DFT results

| formula | space group | system | theory | energy relative to the unstrained cell [meV/atom] | mean in-plane stress, positive in tension [GPa] |
|---|---|---|---|---|---|
| CdZn4Se5 | R3m | -1% biaxial strain in the (0001) plane | MACE-MPA-0 (machine-learned potential) | 1.662 | -1.084 |
| fresnoite (Ba₂TiSi₂O₈) | - | under biaxial strain of -0.75% in the (100) plane | rigid-ion Morse (force field) | 0.653 | -0.969 |